Calculated properties

Q: What does r2SCAN+rVV10 give for a Zr atom (bonded to 4 N, and to Ni and Si of the surface) of intact adsorbed Zr(NMe2)4 on bare (010) surface of NiSi (space group Pnma, b < a and b < c) (θ = 0.44 nm⁻²) (remark: the thin slab distorts; the surface is metastable, as it has a lower form; partly dissociated, with a bond stretched by over 18%)?
A: The shortest bond length Zr-N is 2.06 Å, the longest bond length Zr-N is 2.44 Å, the bond length Zr-Ni (to the surface) is 2.98 Å, the bond length Zr-Si (to the surface) is 3.01 Å and the height above the adsorbate-free surface's top heavy atom is 2.2 Å.